Benchmark for Rh7B3 (P63mc)

Density: calculated: DFT (r2SCAN) 10.78 g/cm³; revTPSS 10.96 g/cm³ | experiment: 10.823 g/cm³ (X-ray)
Resistivity at 300 K: calculated: phonons alone in r2SCAN, at 300 K 109.3 μΩ cm | experiment: 88 μΩ cm (293 K)
Band gap: calculated: DFT (r2SCAN) 0.00 eV; revTPSS 0.00 eV | experiment: 0 eV (metallic, no gap)